Compound & Symmetry & System & Functional & Density of states within about 0.4 eV of the Fermi level [states/eV per atom] \\
\hline
BiAsS & Pnma & - & LDA & 0.114 \\
Sn4Ta4TeSe3 & I4mm & -1% biaxial strain in the (001) plane & AM05 & 0.470 \\
Sc3Zn4Si4 & Immm & -3.6% uniaxial strain along [010] & vdW-DF3-opt1 & 0.436 \\
CaGaAl & P63/mmc & - & GGA-PBEsol & 0.404 \\